Calculated properties

According to DD-r2SCANH with spin-orbit coupling, LiBaAlF6 (F-43m) has a calculated energy band gap of 13.98 eV.
At the r2SCAN+rVV10 level, Cs3Ca2MgBi3 (Cmme) shows a calculated energy band gap of 1.32 eV.
At the DD-RSH-CAM level, LiBH4 (Pmn2_1, No. 31) shows a calculated energy band gap of 9.52 eV.
At the PBE0 level, TiVF6 (Fm-3m, No. 225) shows a calculated energy band gap of 2.53 eV.
According to r2SCAN+rVV10, Y2CF2 (P-3m1, No. 164) has a calculated energy band gap of 1.40 eV.
At the HSE level, Bi3O3(OH)F2 (P1, No. 1) shows a calculated energy band gap of 4.28 eV.
At the HSE level, elpasolite-type Cs2AgInF6 shows a calculated energy band gap of 4.30 eV.
According to HSE, BiGaO3 (R3c, No. 161) has a calculated energy band gap of 4.25 eV.